tetragonal Mn2CoNi(100) (space group #119), film 3.5 angstroms in thickness; HSE06; theoretical E_g 0.00 eV
monoclinic Sr4Mg2BiP3 (space group #8); DD-r2SCANH; theoretical E_g 1.48 eV
trigonal AlGeO3 (space group #162); rSCAN; theoretical E_g 4.03 eV
LaYRuCu (space group F-43m), (110) surface, 4.9 Å film; HSEsol+SOC; theoretical E_g 0.00 eV
MnCO3 (space group P2/c), (010) surface, 14.3 Å film; r2SCAN (remark: not the ground state); theoretical E_g 2.70 eV
orthorhombic Ba2CaF6(010) (space group #71), film 11.9 angstroms in thickness; HISS; theoretical E_g 5.76 eV
orthorhombic Sr2CeO4(100) (space group #55), film 6.1 angstroms in thickness; r2SCAN+D3(BJ); theoretical E_g 2.28 eV
tetragonal Ir4Pd5 (space group #139); r2SCAN-L; theoretical E_g 0.00 eV
SrIr2Si2, (100) film, about 8 Å thick (on the ordered crystal's own axes); HISS; theoretical E_g 0.00 eV
CdHg3Te4 (space group R3m); r2SCAN+D3(BJ)-ATM; theoretical E_g 0.00 eV
half-Heusler CePtBi(110), film 9.6 angstroms in thickness; PBEsol; theoretical E_g 0.00 eV
Fr3KBr4 (space group Cmmm); PBEsol; theoretical E_g 3.73 eV
orthorhombic V2TiO5(001) (space group #63), film 9.7 angstroms in thickness; r2SCAN; theoretical E_g 0.29 eV
hexagonal Fe3Al2Si (space group #194); HISS; theoretical E_g 0.00 eV
Y4C2Te (space group R-3m), (11-20) surface, 9.2 Å film; r2SCAN+SOC; theoretical E_g 0.00 eV
In3Ga2P4Sb (space group R3m), (11-20) surface, 8.2 Å film; PBEsol+D3; theoretical E_g 1.15 eV
tetragonal CaPdAgSi2(100) (space group #119), film 6.3 angstroms in thickness; rMS-RPBEl; theoretical E_g 0.00 eV
trigonal CoNiW2P4(11-20) (space group #164), film 8.2 angstroms in thickness; HSE06; theoretical E_g 0.00 eV
Hf4TaN4 (space group I4/m), (100) surface, 14.0 Å film; PBEsol; theoretical E_g 0.00 eV
chalcopyrite LiAlTe2(110), film 15.7 angstroms in thickness; LDA; theoretical E_g 2.10 eV
rhombohedral CsLiTlBi(11-20) (space group #160), film 9.8 angstroms in thickness; optB88-vdW; theoretical E_g 0.42 eV
tetragonal Mg5In4Al(110) (space group #123), film 6.8 angstroms in thickness; r2SCAN; theoretical E_g 0.00 eV
monoclinic Pd8AuZn2(001) (space group #12), film 5.9 angstroms in thickness; HSE06; theoretical E_g 0.00 eV
monoclinic MoVS4 (space group #8), atomically thin sheet, 2 monolayers; HSE12; theoretical E_g 0.00 eV